DFT results

Q: What does RPBE give for P diffusion along the (11$\bar{2}$4)[1$\bar{1}$00] symmetric tilt grain boundary in hcp Ru (remark: the same calculation in r2SCAN missed its lab check)?
A: The activation enthalpy of diffusion in the [1$\bar{1}$00] direction, including any defect formation enthalpy is 2.34 eV, the activation enthalpy of diffusion in the [22$\bar{4}$$\bar{3}$] direction, including any defect formation enthalpy is 2.08 eV, the minimum activation energy over directions, referenced to bulk diffusion is -1.27 eV and the activation enthalpy of s·δ·D$_{gb}$ relative to volume diffusion, lowest-energy direction is -3.39 eV.